First-principles data

formula & space group & theory & result \\
\hline
K2Ba2Pt3 & I213 & r²SCAN & volume per atom 31 A^3/atom \\
Mn2SrO4 & P21/m & r²SCAN+U+rVV10 & ΔH_f -2.4 eV atom⁻¹ \\
Be2MgH6 & C2/c & r²SCAN & mass density 1.03 g/cc; energy above the convex hull of competing phases 17 meV per atom; cohesive energy 2.72 eV atom⁻¹ \\
Al4GdLa & F-43m & r²SCAN & ΔH_f -0.5 eV atom⁻¹ \\
ReMg4N5 & P-1 & PBEsol & computed band gap 1.6 eV \\
TcK6As3O & P63mc & r²SCAN & volume per atom 29 A^3/atom \\
VMnBa2O6 & I4/mmm & r²SCAN+U & ΔH_f -2.7 eV atom⁻¹ \\
BiRhTb & F-43m & r²SCAN & incompressibility 98 GPa \\